Computed values

Compound & Symmetry & Method & Remark & Formation energy [eV atom⁻¹] \\
\hline
AgAuCuNbTe4 & P222 & DFT-LDA & doubtful: it includes the strain energy of another functional's geometry & -0.20 \\
As2ZrO5 & Cmc21 & optB86b-vdW & doubtful: it includes the strain energy of another functional's geometry & -2.10 \\
WV2N & C2/m & DFT (PBEsol) & - & -0.65 \\
HfSe2IBr & C2 & rVV10 & - & -1.09 \\
Y3AlSb4 & R3m & WC & - & -0.40 \\
ScAgSnS3 & Cmc21 & r2SCAN+rVV10 & - & -1.16 \\
Heusler LuCu2In & Fm-3m & HSE06 hybrid DFT & - & -0.38 \\
MgSc2In & Pmmm & HSE06 hybrid DFT & - & -0.32 \\
ordered In0.8Al0.2P & I-4m2 & PBEsol+SOC & doubtful: it includes the strain energy of another functional's geometry & -0.27 \\
BaNi2As2 & C2/m & rSCAN & doubtful: it includes the strain energy of another functional's geometry & -0.72 \\
FePt2Ni & P4/mmm & r2SCAN meta-GGA & - & -0.31 \\
In3AlN3P & P3m1 & HSE06 hybrid DFT & doubtful: it includes the strain energy of another functional's geometry & -0.13 \\